{"formula": "monoclinic HfO2", "sg": "P21/c", "case": "interstitial Ti, charge -1, spin 1/2, about C1 symmetry, nucleus: O with 4 Hf at 2.12 to 2.24 Å, 4.53 Å from the atom with the most spin", "xc": "r²SCAN on HSE06 geometries", "remark": "in a test radical the isotropic part was over 25% off the all-electron value", "isotropic ¹⁷O hyperfine constant A_iso [MHz]": -5.88, "A_dip(¹⁷O) (A∥ = A_iso + 2A_dip) [MHz]": -1.53}
{"formula": "alpha-quartz SiO2", "case": "vanadium atom occupying a silicon lattice site, charge 0, spin 1/2, about C2 symmetry, nucleus: O with 1 Si at 1.62 Å and 1 V at 1.76 Å, 1.76 Å from the atom with the most spin, mean of 2 alike", "xc": "DD-PBE0 on HSE06 geometries", "isotropic ¹⁷O hyperfine constant A_iso [MHz]": 3.18, "A_dip(¹⁷O) (A∥ = A_iso + 2A_dip) [MHz]": -5.56, "nuclear quadrupole coupling constant of ¹⁷O [MHz]": -3.50, "net unpaired spin inside the atomic Voronoi polyhedron [electrons]": 0.010}